Simulation summary

tetragonal Y3PdMg2 (P4/mmm) by mBEEF → formation enthalpy -0.42 eV per atom
rhombohedral BaSr2Tl4O9 (R32) by vdW-DF-cx (remark: doubtful: it includes the strain energy of another functional's geometry) → formation enthalpy -1.59 eV per atom
monoclinic BiIn2SbTe6 (Cm) by HSE06+D3(BJ) → formation enthalpy -0.27 eV per atom
tetragonal BeCu2I4 (I-42m) by DFT-LDA → formation enthalpy -0.61 eV per atom
orthorhombic La2Ru2SiGe (Imma) by HSE06 hybrid DFT → formation enthalpy -0.89 eV per atom
orthorhombic W3Ir5 (Amm2) by GGA-PBEsol → formation enthalpy -0.33 eV per atom
Hf3ZrC2S2 (P3m1) by vdW-DF3-opt1 (remark: doubtful: it includes the strain energy of another functional's geometry) → formation enthalpy -1.53 eV per atom
rhombohedral Al2B5N6P (R3m) by HSE06 hybrid DFT → formation enthalpy -0.77 eV per atom